First-principles data

* SnThNSeI (space group Pmmn), (013)-oriented surface: DFT-r2SCAN (remark: perhaps lowered by a distortion) surface energy 0.44 J/m2
* ZnCd$_2$MgO$_4$ (space group Imma), (110)-oriented surface: DFT-r2SCAN surface energy 0.79 J/m2
* Mo$_2$Ta (space group P-3m1), (0001)-oriented surface: DFT-r2SCAN surface energy 3.25 J/m2
* silica (space group C2), (110)-oriented surface: DFT-r2SCAN (remark: may be polar) surface energy 2.03 J/m2; vs lab value: SiO2 (amorphous): mean surface energy = 0.27 J/m² (surface enthalpy)
* SrCaIn4Sb2As2 (space group P21/m), (210) surface: r2SCAN+rVV10 surface energy 0.54 J/m2
* Y$_5$Si$_3$N$_9$ (space group Cmce), (100)-oriented surface: DFT-r2SCAN (remark: may be polar) surface energy 1.63 J/m2
* SrAlSi (space group P-6m2), (11-22) surface: DFT-r2SCAN surface energy 0.84 J/m2
* Sn$_4$ZnNa$_2$Ge (space group Cc), (110)-oriented surface: DFT-r2SCAN (remark: may be polar) surface energy 0.60 J/m2